Calculations on the Ga_{Zn}–Na_{Zn} pair in wurtzite OZn [P6₃mc, #186] (defect charge 0, C1 point symmetry) with RPBE at r²SCAN's lattice (remark: the defect has a further local mode, which wasn't calculated) yield a mean distance from Na to 4 O neighbours (for the defect's Na) of 2.164 Å.